Relaxed structures from a DFT study of the aqueous cleavage of the Si-O bond of Si(OSiH3)2(OH)-OH (a cluster model of SiO2) by water; 3 further explicit waters

They can include metastable forms and fragments. Learned potentials proposed many of the starting structures.

The reactants' complex (16 H, 8 O and 3 Si atoms, singlet), relaxed in B3LYP-D4 in a continuum of water:
27
pbc="F F F"
O 0.388 0.848 -1.178
Si 0.912 -0.414 -0.291
O 2.532 -0.347 -0.309
Si 3.949 -1.145 -0.577
O 0.444 -1.841 -0.915
Si -0.651 -2.714 -1.78
O 0.318 -0.374 1.23
O -1.33 3.396 1.033
O 0.422 1.931 2.515
O -2.477 -0.603 1.166
O -2.213 1.401 -0.648
H -0.569 1.089 -1.087
H 4.326 -1.914 0.633
H 4.991 -0.137 -0.874
H 3.799 -2.072 -1.725
H 0.042 -3.897 -2.338
H -1.205 -1.886 -2.878
H -1.752 -3.153 -0.889
H 0.398 0.488 1.739
H -2.068 3.742 1.558
H -1.736 2.741 0.416
H 1.29 2.358 2.445
H -0.199 2.513 2.002
H -2.733 -1.482 0.849
H -1.501 -0.649 1.288
H -2.472 0.645 -0.059
H -2.903 1.478 -1.324

The products' complex (16 H, 8 O and 3 Si atoms, singlet), relaxed in B3LYP-D4 in a continuum of water:
27
pbc="F F F"
O 1.604 0.303 -0.887
Si 0.642 -0.92 -0.418
O 1.391 -2.303 -0.817
Si 1.33 -3.76 -1.579
O -0.797 -0.912 -1.174
Si -2.003 -0.117 -1.958
O 1.343 2.529 0.604
O -1.326 2.858 0.714
O 1.944 0.729 2.589
O -2.008 0.472 1.863
O 0.332 -0.857 1.187
H 1.538 1.17 -0.407
H 1.065 -4.825 -0.583
H 0.256 -3.756 -2.601
H 2.64 -4.002 -2.228
H -3.267 -0.301 -1.207
H -1.687 1.329 -2.052
H -2.146 -0.685 -3.319
H 1.793 3.36 0.387
H -1.69 2.882 -0.185
H 0.367 2.733 0.631
H 1.794 1.51 2.004
H 1.581 0.98 3.452
H -2.778 0.021 1.485
H -1.639 1.998 1.095
H 0.959 -0.343 1.773
H -1.236 -0.094 1.63

An intermediate (16 H, 8 O and 3 Si atoms, singlet), relaxed in B3LYP-D4 in a continuum of water:
27
pbc="F F F"
O -1.961 0.514 1.119
Si -0.742 0.046 0.088
O -0.153 -1.504 0.133
Si -0.375 -2.808 -0.848
O -1.804 -0.207 -1.232
Si -3.417 -0.245 -1.482
O 0.189 1.194 -0.712
O 2.869 0.66 -1.102
O 0.899 2.928 2.11
O 0.481 0.344 1.593
O 2.898 -0.699 1.255
H -1.709 0.677 2.039
H 0.066 -2.522 -2.235
H 0.458 -3.903 -0.294
H -1.792 -3.246 -0.865
H -4.03 1.101 -1.328
H -4.105 -1.179 -0.553
H -3.655 -0.71 -2.873
H -0.171 1.402 -1.588
H 1.925 0.923 -0.987
H 3.37 1.489 -1.076
H 1.222 3.371 1.309
H 1.582 3.099 2.778
H 1.373 -0.107 1.502
H 0.669 1.303 1.802
H 2.884 -1.652 1.077
H 3.029 -0.27 0.371

An intermediate (16 H, 8 O and 3 Si atoms, singlet), relaxed in B3LYP-D4 in a continuum of water:
27
pbc="F F F"
O 2.371 0.486 -1.015
Si 0.858 -0.016 -0.284
O 1.484 -1.553 -0.048
Si 2.885 -2.35 -0.356
O -0.666 -0.612 0.48
Si -0.905 -2.149 1.036
O -0.052 0.342 -1.673
O -2.545 1.022 0.693
O 0.945 1.15 0.948
O -2.431 1.611 -1.804
O -1.042 2.681 1.955
H 2.41 1.403 -1.323
H 3.181 -2.404 -1.809
H 2.704 -3.737 0.14
H 4.036 -1.741 0.356
H -0.828 -3.177 -0.03
H -2.297 -2.155 1.564
H -0.003 -2.516 2.154
H 0.5 0.65 -2.406
H -2.649 1.33 -0.275
H -2.09 1.781 1.203
H -1.779 0.295 0.626
H 1.759 1.672 0.904
H -3.05 1.118 -2.365
H -1.568 1.119 -1.856
H -0.251 2.183 1.616
H -0.976 3.569 1.57

An intermediate (16 H, 8 O and 3 Si atoms, singlet), relaxed in B3LYP-D4 in a continuum of water:
27
pbc="F F F"
O 2.201 0.46 -0.302
Si 0.57 0.129 -0.334
O 0.516 0.013 -2.043
Si 1.529 0.256 -3.299
O -0.541 1.355 -0.213
Si -1.489 2.109 -1.329
O 0.629 0.249 1.619
O 0.011 -1.436 -0.079
O 1.785 -1.828 2.827
O -1.749 0.429 2.778
O -2.387 -1.739 1.266
H 2.585 0.664 0.562
H 2.112 1.623 -3.291
H 0.752 0.087 -4.554
H 2.645 -0.726 -3.304
H -2.304 3.104 -0.59
H -0.677 2.818 -2.348
H -2.397 1.152 -2.005
H 1.068 -0.522 2.077
H -0.089 -1.92 -0.913
H -2.243 1.216 2.503
H 2.715 -1.67 3.055
H 1.805 -2.589 2.225
H -2.142 -0.321 2.263
H -0.262 0.38 2.063
H -3.095 -1.619 0.615
H -1.549 -1.674 0.749
